First-principles data

TASK predicts that H_i close to the Ge(001)–HfO2 boundary (0.2 Å into the amorphous HfO2 from interface 1, the upper (001) face of Ge against HfO2, bonded to 1 O at charge +1, bonded to 1 O at charge -1) (remark: one site in one model; shallow levels aren't counted; includes a wider rearrangement of the stack; the H stays a proton, with its electrons on the stack's own atoms) has a thermodynamically stable charge state with the Fermi level at the Ge valence band maximum of 1 e and a stable charge state at the Ge CBM of -1 e.

rev-vdW-DF2 gives the dissociation of Rh(CH2CHCH2)(CO)2* into Rh(CO)2* and CH2CHCH2* on the Rh(111) surface precovered with CH2CHCH2 at 2.0 nm⁻² (1.01 nm² cell) (remark: the layer rearranges into a higher form than its reference, and a lower one may exist; DFT didn't follow the whole path) a d(Rh–C) at the transition state for the bond being cleaved of 2.12 Å, a magnitude of the TS imaginary frequency with the slab atoms held fixed of 111 cm⁻¹, a net Bader charge of the adsorbate at the transition state of -0.55 e and a ΔE_ZPE‡ for the forward reaction of -0.10 eV.

DFT-r2SCAN gives Mg at the Σ5 (001) twist grain boundary in fcc Ir (one solute atom per 0.74 nm²) (remark: not checked against measurements) an energy change on moving the solute from a substitutional site in bulk Ir to its most stable site on either fracture surface of -1.14 eV.

DFT-r2SCAN gives SiGe (F-43m) at a substitutional O doping level of 7.3×10²⁰ cm⁻³ (Ge-site dopant fraction x = 3.12%) (ordered alloy, periodic array of neutral dopants, at the undoped r2SCAN lattice, site symmetry mm2) (remark: not checked against measurements) a mean nearest-neighbour distance of oxygen of 2.395 Å, a smallest first-neighbour distance around oxygen of 1.685 Å, a length of the longest bond between oxygen and its nearest neighbours of 3.105 Å, an O displacement from the substitutional site of 1.15 Å, an average bond length of the replaced host atom before doping of 2.402 Å and a mean lattice strain Δa/a on cell relaxation of -0.333 %.